{"formula": "BN", "sg": "F-43m", "case": "Mn on B's site, charge +2, spin 1, about Td symmetry, nucleus: B with 4 N at 1.56 to 1.57 Å, 3.63 Å from the atom with the most spin, mean of 6 alike", "xc": "r2SCAN on HSE06 geometries", "CQ(¹¹B) [MHz]": -0.24, "spin density integrated over the atom's Voronoi cell [electrons]": 0.000}